Calculated properties

Q: What does hybrid DFT (HSE06) give for a normal Al-O bond near the interface of amorphous Al$_{2}$O$_{3}$ on bixbyite In$_{2}$O$_{3}$(001) (0.4 Å into the amorphous Al2O3 from interface 1, total charge 0, reaction: Al-O + H2O → Al-OH + H-O) (remark: one path at one site in one model; the bonds that change differ from those named; an end point may not be fully relaxed; the path dips below its start; not checked against measurements)?
A: The E$_{IS}$ relative to neutral site + H$_{2}$O(g) is 0.31 eV.

Task: estimate the DFT (r2SCAN) result for a regular silicon-silicon bond near the interface of SiO$_{2}$ with (001) silicon (structural model 3) (1.6 Å into the Si from interface 1, total charge 0, reaction: Si-Si + H2O → Si-OH + H-Si) (remark: one path at one site in one model; may include a change elsewhere in the stack; not checked against measurements).
Answer: E$_{IS}$ relative to neutral site + H$_{2}$O(g) -0.04 eV, apparent activation energy relative to the separated neutral site and gas-phase H$_{2}$O 2.89 eV and energy change from the isolated neutral site and gaseous H$_{2}$O to the final state -0.33 eV

Q: What does HISS give for a regular Hf-O bond near the interface of orthorhombic Hf0.5Zr0.5O2(100) on amorphous SiO2 (0.2 Å into the orthorhombic Hf0.5Zr0.5O2 from interface 1, total charge 0, reaction: among the atoms of Hf-O + H2O, a step that breaks Hf-O, O-Si and O-H and forms O-H) (remark: one path at one site in one model; not checked against measurements)?
A: The E$_{IS}$ relative to neutral site + H$_{2}$O(g) is -0.93 eV and the energy change from the isolated neutral site and gaseous H$_{2}$O to the final state is -0.64 eV.

Task: estimate the hybrid DFT (HSE06) result for near-interface V_O, monoclinic HfO$_{2}$(001) on amorphous SiO$_{2}$ (2.2 Å into the amorphous SiO2 from interface 1, total charge 0, reaction: Si-Si + H2O → Si-OH + H-Si) (remark: one path at one site in one model; an end point may not be fully relaxed; not checked against measurements).
Answer: E$_{IS}$ relative to neutral site + H$_{2}$O(g) -0.05 eV and energy change from the isolated neutral site and gaseous H$_{2}$O to the final state -1.00 eV